With LDA, we obtain for intermetallic Nb7Rh [R-3m, #166] a DOS near EF (about ±0.4 eV) of 0.908 states/eV per atom.
With r2SCAN, we obtain for intermetallic HfCu4Zn4(100) surface [I4/mmm, #139] (film thickness 4.2 Å) a surface energy σ of 1.61 J m⁻².
With mBEEF, we obtain for Hf substituting for Au in TiAu4 [I4/m] (4.17% Hf) a DOS near EF (about ±0.4 eV) of 0.610 states/eV per atom.
With HSE06, we obtain for an As atom occupying a S lattice site in Be2SSe [P-4m2, #115] (6.25% As doping) a calculated largest energy gap near the Fermi level of 2.052 eV, a calculated ε(lowest unoccupied) − ε(highest occupied) of 0.907 eV, a cell spin magnetic moment of 1 Bohr magnetons and a largest on-site spin moment of 0.282 Bohr magnetons.
Calculations on a nanosheet of tantalum sulfide Ta2S [P4/nmm, #129] (1 ML) with LDA (remark: doubtful: it includes the strain energy of another functional's geometry) yield a formation energy from the elements of -0.65 eV per atom.
Calculations on intermetallic Sc3Ni2Ga(110) surface [P4/mmm, #123] (film thickness 9.0 Å) with BEEF-vdW yield a DOS near EF (about ±0.2 eV) of 0.735 states/eV per atom.
Calculations on the (010) surface of Sc5TiAs6 [C2/m] (5.7 Å film) with r2SCAN yield a ⟨dNN⟩ of 2.658 Å, a film thickness t from the outermost nuclear positions of 3.972 Å and a minimum nearest-neighbour distance of 2.605 Å.
Calculations on the calcium palladium aluminum germanide Ca2Pd4AlGe3 [P-4m2, #115] with r2SCAN+SOC yield a DOS near EF (about ±0.4 eV) of 0.479 states/eV per atom.
Calculations on Sr2ZnNBi(010) surface [P2_1/m, #11] (film thickness 6.3 Å) with vdW-DF-cx (remark: doubtful: it includes the strain energy of another functional's geometry) yield a surface energy σ of 0.99 J m⁻².
Calculations on intermetallic RuRh4Al5(110) surface [P4/mmm, #123] (film thickness 6.3 Å) with r2SCAN+SOC yield a WF of 4.78 eV.
Calculations on intermetallic Au4Cu(110) surface [I4/mmm, #139] (film thickness 8.1 Å) with HSE06 yield a WF of 4.81 eV.
With r2SCAN, we obtain for a Sc atom occupying a Sr lattice site in strontium molybdenum oxide Sr3MoO6 [R-3, #148] (1 of 12 replaced) a cell spin magnetic moment of 1 Bohr magnetons and a largest on-site spin moment of 0.532 Bohr magnetons.
Calculations on an O atom occupying a Se lattice site in 2Ha-tantalum diselenide (1 of 16 replaced) with r2SCAN+D3(BJ) (remark: doubtful: the cells may differ in a second way, such as a distortion that only some of them made, so their differences needn't come from the stated change) yield a DOS near EF (about ±0.4 eV) of 0.573 states/eV per atom.
With AM05, we obtain for NbCo4Ni [F-43m] a DOS near EF (about ±0.4 eV) of 1.482 states/eV per atom, an electron spin polarization in an energy window around EF of -56.98 % and a largest on-site spin moment of 1.134 Bohr magnetons.
With TM, we obtain for intermetallic Sc4Mo4Cr15Co [R3m, #160] a DOS near EF (about ±0.4 eV) of 0.930 states/eV per atom.
Calculations on MnGaSn [I4/mmm] with LDA (remark: doubtful: it includes the strain energy of another functional's geometry) yield a formation energy from the elements of -0.01 eV per atom.